Formula; Symmetry; Case; Functional; Remark; Result
Mg and Si co-doped wurtzite AlN (16.7% and 16.7% of cation sites, respectively); -; (0001) film, ε_xx = ε_yy = 0%, single SQS cell (Al32Mg8Si8N48); r2SCAN; the same calculation in r2SCAN+rVV10 missed its lab check; "high-frequency dielectric constant perpendicular to the c axis 4.22; high-frequency dielectric constant parallel to the c axis 4.40"
amorphous SiO2 slab bearing 4.1 surface Si-CH3 groups per nm²; -; reaction MoOCl4 → MoOCl4* (with its Mo=O added across a bond of the surface's Si, which opens), A = 1.45 nm², P = 10 Pa; transition-state theory on rev-vdW-DF2//r²SCAN+rVV10; "this method missed its lab check on sticking probabilities; an unconfirmed saddle; may include the release of crowding strain; one patch of a glass that a learned potential made; the slab may have a lower form; with estimated vibrations"; "Arrhenius activation energy at 250 °C, relative to the adsorbed state 1.44 eV; common logarithm of the forward reaction rate coefficient (per second, from the adsorbed state) at 250 °C -1.2; log10(k_rev/s⁻¹) at 250 °C 8.4; log10 of the forward rate per site in s⁻¹ at 250 °C, ignoring the reverse reaction -10.0"
α-Al2O3; R-3c; Ge on Al's site next to interstitial H, charge -2, C3 symmetry, local vibrational mode: the highest of 2, mainly a stretch of Ge-H; HSE06 at r²SCAN's lattice; rough, as the stretch pulls hard on its neighbours; harmonic frequency ω 2442 cm^-1
α-Ge; -; Va_Ge-O_i complex, ground-state configuration in each charge state; HSE06; -; "formation energy change ΔE_form of the defect in charge state 0 for a -1.5% hydrostatic change in cell volume -106 meV; formation energy change ΔE_form of the defect in charge state 0 for a +1.5% hydrostatic change in cell volume 89 meV; change in defect formation energy at -2% biaxial strain in the (001) plane, most favorable orientation, charge state 0 -611 meV; change in defect formation energy at +2% biaxial strain in the (001) plane, most favorable orientation, charge state 0 -39 meV; strain-induced shift in formation energy for the lowest-energy defect orientation, uniaxial stress along [110], -1% strain, q = 0 -148 meV; strain-induced shift in formation energy for the lowest-energy defect orientation, uniaxial stress along [110], +1% strain, q = 0 -8 meV"
Gd-substituted polar orthorhombic ZrO2 with Gd on 6.25% of cation sites and 1.56% of the O sites vacant to compensate it; -; biaxially strained (-3%) (001) film, one Zr30Gd2O63 special quasi-random supercell, monodomain state, direction 1 the long axis and direction 3 the polar axis, with P measured from fluorite; r2SCAN; not checked against measurements; "piezoelectric stress coefficient e31 1.81 C/m²; piezoelectric stress coefficient e32 -2.09 C/m²; piezoelectric stress coefficient e15 0.29 C/m²; piezoelectric stress coefficient e24 1.36 C/m²"
amorphous InZnO_x (In/Zn = 1/2); -; In atom (bonded to 5 O at 2.06 to 2.33 Å), quenched structure 1, no defects; LAK on r²SCAN geometries; "such values missed their lab check, which had only other elements; a learned potential made the glass"; QCC C_Q for In-115 -220 MHz
otherwise H-terminated Si(001)-(2×1) with rebonded SB steps; -; reaction Si2H6(g) → Si2H5* + H* (dissociative adsorption) at two neighbouring rebonded atoms at a step's foot (bare Si and bare Si), in-plane supercell area 4.73 nm²; HSE06-D3(BJ)//r²SCAN+rVV10; r2SCAN+rVV10 missed its lab check on barriers; "activation barrier relative to the adsorbed state 0.06 eV; transition state energy with respect to the isolated reactants -0.56 eV; reverse barrier height E_b,rev 2.25 eV; E_a,overall (largest energy increase from any state to a later one) 0.06 eV"
amorphous In-Ga-Zn oxide (In:Ga:Zn = 3:1:2); -; "O atom (bonded to 2 In, 1 Ga and 1 Zn; 3.84 Å from the defect) at an O vacancy (charge 0; the missing O was bonded to 1 In and 3 Zn; nearest metals In at 1.7 Å, Zn at 2.0 Å, Zn at 2.3 Å, Zn at 2.5 Å and Zn at 3.4 Å)"; LAK on r²SCAN geometries; "such values missed their lab check; a learned potential made the glass; it may ionize in a larger cell"; ¹⁷O quadrupolar coupling constant C_Q 2.91 MHz